Calculated properties

DFT-PBE run on (100) zirconium silicon selenide surface (P4/nmm), 9.0 Å thick film (remark: doubtful: it includes the strain energy of another functional's geometry) finished: E_surf = 1.6 J/m^2
RPBE run on CoCu2 (I4/mmm), (001) surface, 16.9 Å film (remark: doubtful: it includes the strain energy of another functional's geometry) finished: E_surf = 1.3 J/m^2
DFT (LDA) run on CdZnS2 (R3m), (11-20) surface, 3.9 Å film finished: E_surf = 0.4 J/m^2
PBEsol+D3(BJ) run on In2GaP3 (I-4m2), (100) surface, 6.1 Å film (remark: doubtful: it includes the strain energy of another functional's geometry) finished: E_surf = 1.1 J/m^2
PET-OMat-S (machine-learned potential) run on titanium niobium germanide TiNbGe4 (Amm2), (010) surface plane, 9.3 Å thick film finished: E_surf = 1.3 J/m^2
DFT-PBEsol run on (11-20) lead monosulfide surface (P6_3mc), 4.1 Å thick film finished: E_surf = 0.3 J/m^2
RPBE run on quartz (silicon(IV) oxide) (P3_221), (0001) surface plane, 7.3 Å thick film (remark: doubtful: it includes the strain energy of another functional's geometry) finished: E_surf = 2.2 J/m^2; vs observed: SiO2 (quartz, P3121): mean surface energy = 0.78 J/m² (powder)
DFT-PBEsol run on indium gallium aluminum arsenide InGaAlAs3 (P6_3mc), (10-10) surface plane, 10.6 Å thick film finished: E_surf = 0.5 J/m^2
SevenNet-l3i5 (machine-learned potential) run on WC-type MoN (P-6m2), (11-20) surface, 8.6 Å film finished: E_surf = 1.6 J/m^2
DFT-PBEsol run on barium iridium phosphide BaIr2P2 (I4/mmm), (101) surface plane, 7.5 Å thick film finished: E_surf = 1.0 J/m^2
DFT (LDA) run on (100) D023 hafnium trialuminide surface, 5.9 Å thick film finished: E_surf = 2.0 J/m^2
RPBE+D3 run on (110) zinc-blende aluminum monophosphide surface (F-43m), 7.8 Å thick film finished: E_surf = 1.1 J/m^2